Simulation summary

* LiLa₂O₃H (space group Immm), shear strain of +4.5% between the [100] and [010] directions: DD-RSH-CAM computed minimum direct energy gap 4.692 eV